Simulation summary

compound, space group, system, theory, remark, result
monoclinic Hf3SnO2(AsO4)4, C2/m, "neutral missing O atom (V_O), O-rich", DFT (r2SCAN), -, formation enthalpy 2.24 eV
Sr7Cu6Ti6O17S6, Immm, -, r²SCAN+U, -, average volume per atom 13.8 Å^3/atom
hexagonal Gd25Rh53, P-6m2, -, DFT (r2SCAN), the magnetic order is undecided, magnetic moment 2.25 μ_B/atom
monoclinic Rh2In2Sb, P21/m, "(001) slab, slab: large", DFT (r2SCAN), -, E_ads(H) from r2SCAN -0.26 eV; E_ads(S) from r2SCAN -0.85 eV; r²SCAN adsorption energy difference ΔE_H* − ΔE_S* 0.59 eV